[r²SCAN] C1 Hf1 (Fm-3m), Os diffusion by exchange with a vacancy, on Hf's site, paired with a vacancy of Hf: Bader charge on Os in the most stable configuration = 0.25 e, μ(Os) in the lowest-energy state = 0 Bohr magnetons, defect relaxation volume in the ground state = -8.1 Å3, minimum Os-C distance in the ground state = 2.06 Å
[r²SCAN] Al3 Ni2 (P-3m1), Os diffusion by exchange with a vacancy, on Ni's site, paired with a vacancy of Ni: Bader atomic charge of osmium in the transition-state configuration = -2.77 e, transition-state osmium magnetic moment = 0 Bohr magnetons, relaxation volume at the saddle point = 6.5 Å3, shortest Os–Al separation in the transition-state geometry = 2.32 Å